r2SCAN predicts that tetragonal Be5CoPd4 (P4/mmm) has a density of 8.33 g/cm³, an energy relative to competing phases of 2 meV atom⁻¹, an atomisation energy per atom of 4.52 eV/atom and a total density of states (TDOS) at EF of 0.19 per eV per atom.